[PBEsol + dilute-defect thermodynamics] Al₃Sc [Pm3̄m], Al-rich by 0.2 at.% (remark: the same calculation in r2SCAN missed its lab check on diffusion in compounds; a lower path may exist): Ea,eff(V_Sc, 300 °C), formation plus migration = 3.54 eV, Q_eff for diffusion via divacancies at 300 °C, E_f + Em = 3.55 eV